PBE0-D3(BJ)//ωB97X-D3(BJ) predicts that the gas-phase ion-pair formation e⁻ + TeHPh → TePh⁺ + H⁻ + e⁻ (remark: not checked against measurements) has a thermochemical threshold at 0 K of 9.81 eV.
PBE0-D3(BJ)//ωB97X-D3(BJ) predicts that the gas-phase ion-pair formation e⁻ + RuCpMe(CO) → RuCp(CO)⁺ + CH3⁻ + e⁻ (remark: not checked against measurements) has a thermochemical threshold at 0 K of 9.02 eV.
CCSD(T)//ωB97X-D3(BJ) predicts that the gas-phase dissociative ionization e⁻ + YCl3(C2H4) → YCl3⁺ + C2H4 + 2 e⁻ (remark: not checked against measurements) has a thermochemical threshold at 0 K of 11.53 eV.
ωB97M-V//ωB97X-D3(BJ) predicts that the gas-phase DEA reaction HSCH2CH2SH + e⁻ → HSCHCH2SH + H⁻ (parent molecule: 1,2-ethanedithiol) (remark: not checked against measurements) has a thermochemical threshold at 0 K of 3.17 eV.
CCSD(T)//ωB97X-D3(BJ) gives the gas-phase dissociative electron attachment e⁻ + BH2Me → BH2⁻ + CH3 (remark: not checked against measurements; a ground state's spin is unsure) a thermochemical threshold at 0 K of 4.20 eV.
B2GP-PLYP-D3(BJ)//ωB97X-D3(BJ) gives the gas-phase ion-pair formation e⁻ + Hf(NMe2)(OMe) → Hf(OMe)⁺ + NMe2⁻ + e⁻ (remark: not checked against measurements) a thermochemical threshold at 0 K of 9.56 eV.
r2SCAN-D4//ωB97X-D3(BJ) predicts that the gas-phase dissociative ionization e⁻ + Ti(NMe2)2(OH) → Ti(NMe2)2 + OH⁺ + 2 e⁻ (remark: not checked against measurements) has a thermochemical threshold at 0 K of 18.17 eV.
PBE0-D3(BJ)//ωB97X-D3(BJ) gives the gas-phase ion-pair formation e⁻ + Ru(CO)3(PH3) → Ru(CO)2(PH3)⁻ + CO⁺ + e⁻ (remark: not checked against measurements) a thermochemical threshold at 0 K of 14.63 eV.
ωB97M-V//ωB97X-D3(BJ) predicts that H-atom loss on electron ionization of gaseous C2HCl3 (products: CCl2CCl⁺ + H + 2 e⁻) (parent molecule: trichloroethylene) has a thermochemical threshold at 0 K of 13.40 eV.
ωB97M-V//ωB97X-D3(BJ) predicts that the polar dissociation of an isolated RuI(CO)2 molecule to Ru(CO)2⁺ and I⁻ by electron impact (remark: not checked against measurements) has a thermochemical threshold at 0 K of 7.10 eV.
r2SCAN-D4//ωB97X-D3(BJ) predicts that the gas-phase DEA reaction TaCl5 + e⁻ → TaCl4 + Cl⁻ (remark: not checked against measurements) has a thermochemical threshold at 0 K of 0.20 eV.
r2SCAN-D4//ωB97X-D3(BJ) predicts that e + FeO → Fe+ + O- + e (ion-pair production, gas phase) (remark: not checked against measurements; the double hybrid and the other functionals disagree; a ground state's spin is unsure) has a thermochemical threshold at 0 K of 11.19 eV.
B2GP-PLYP-D3(BJ)//ωB97X-D3(BJ) gives the ionizing collision of an electron with a free SnCl3(NSi2H6) molecule producing SnCl2(NSi2H6) + Cl⁺ + 2e (remark: not checked against measurements) a thermochemical threshold at 0 K of 16.48 eV.
PBE0-D3(BJ)//ωB97X-D3(BJ) predicts that H-atom loss on electron ionization of gaseous SiHBrI2 (products: SiBrI2⁺ + H + 2 e⁻) (remark: not checked against measurements) has a thermochemical threshold at 0 K of 10.79 eV.
ωB97M-V//ωB97X-D3(BJ) predicts that the gas-phase DEA pathway from RuH(PF3) to the fragment anion PF3⁻ and its neutral counterpart RuH (remark: not checked against measurements) has a thermochemical threshold at 0 K of 2.29 eV.
B2GP-PLYP-D3(BJ)//ωB97X-D3(BJ) gives electron ionization of gaseous CdF with loss of a neutral fluorine atom to leave Cd⁺ + 2e⁻ (remark: not checked against measurements) a thermochemical threshold at 0 K of 11.30 eV.
CCSD(T)//ωB97X-D3(BJ) gives NCO⁻ formation from gaseous Si(NCO)3 by electron-induced ion-pair dissociation, leaving Si(NCO)2⁺ (remark: not checked against measurements) a thermochemical threshold at 0 K of 8.82 eV.
r2SCAN-D4//ωB97X-D3(BJ) gives the ionizing collision of an electron with a free BH3(NH3) molecule producing BH2(NH3) + H⁺ + 2e (remark: not checked against measurements) a thermochemical threshold at 0 K of 17.71 eV.
B2GP-PLYP-D3(BJ)//ωB97X-D3(BJ) predicts that the gas-phase dipolar dissociation e⁻ + Ir(CO)2(NO) → Ir(CO)(NO)⁻ + CO⁺ + e⁻ (remark: not checked against measurements) has a thermochemical threshold at 0 K of 14.64 eV.
r2SCAN-D4//ωB97X-D3(BJ) predicts that the ionizing electron–C2F5Cl collision in the gas phase that yields the CF2Cl cation, a neutral CF3 fragment and 2 free electrons (parent molecule: chloropentafluoroethane) has a thermochemical threshold at 0 K of 12.15 eV.
CCSD(T)//ωB97X-D3(BJ) predicts that Cl-atom loss on electron ionization of gaseous B(SiH3)Cl2 (products: B(SiH3)Cl⁺ + Cl + 2 e⁻) (remark: not checked against measurements) has a thermochemical threshold at 0 K of 11.86 eV.
ωB97M-V//ωB97X-D3(BJ) gives the gas-phase ion-pair formation e⁻ + Sn(OH)4 → Sn(OH)3⁺ + OH⁻ + e⁻ (remark: not checked against measurements) a thermochemical threshold at 0 K of 10.10 eV.
ωB97M-V//ωB97X-D3(BJ) gives the gas-phase dissociative electron attachment e⁻ + IrCp(CO)(NMe3) → IrCp(NMe3)⁻ (rearranged) + CO (remark: not checked against measurements) a thermochemical threshold at 0 K of 2.61 eV.
B2GP-PLYP-D3(BJ)//ωB97X-D3(BJ) gives the gas-phase dissociative electron attachment e⁻ + Ru(allyl)Cl(CO) → RuCl(CO)⁻ + allyl (remark: not checked against measurements) a thermochemical threshold at 0 K of 0.98 eV.
B2GP-PLYP-D3(BJ)//ωB97X-D3(BJ) predicts that the gas-phase DEA reaction WF2Cl + e⁻ → WF2⁻ + Cl (remark: not checked against measurements; a ground state's spin is unsure) has a thermochemical threshold at 0 K of 2.97 eV.
r2SCAN-D4//ωB97X-D3(BJ) gives the gas-phase dissociative electron attachment e⁻ + SiMe2(OiPr) → SiMe(OiPr) + CH3⁻ (remark: not checked against measurements) a thermochemical threshold at 0 K of 2.41 eV.
PBE0-D3(BJ)//ωB97X-D3(BJ) gives the gas-phase dissociative ionization e⁻ + EtCHO → CH3CHCHO + H⁺ + 2 e⁻ (parent molecule: propanal) a thermochemical threshold at 0 K of 17.24 eV.
B2GP-PLYP-D3(BJ)//ωB97X-D3(BJ) predicts that the gas-phase dissociative ionization e⁻ + AlMe(OSiH3) → AlMe⁺ + SiH3O + 2 e⁻ (remark: not checked against measurements) has a thermochemical threshold at 0 K of 12.05 eV.
PBE0-D3(BJ)//ωB97X-D3(BJ) gives the gas-phase dissociative electron attachment e⁻ + MgCp(NHMe) → MgCp + NHMe⁻ (remark: not checked against measurements) a thermochemical threshold at 0 K of 2.67 eV.
B2GP-PLYP-D3(BJ)//ωB97X-D3(BJ) predicts that the gas-phase ion-pair formation e⁻ + PS2 → PS⁺ + S⁻ + e⁻ (remark: not checked against measurements) has a thermochemical threshold at 0 K of 9.04 eV.
PBE0-D3(BJ)//ωB97X-D3(BJ) gives the gas-phase dissociative ionization e⁻ + GeEtCl3 → GeEtCl2⁺ + Cl + 2 e⁻ (remark: not checked against measurements) a thermochemical threshold at 0 K of 11.49 eV.
r2SCAN-D4//ωB97X-D3(BJ) predicts that the gas-phase dissociative electron attachment e⁻ + Te(NMe2) → Te⁻ + NMe2 (remark: not checked against measurements) has a thermochemical threshold at 0 K of -0.15 eV.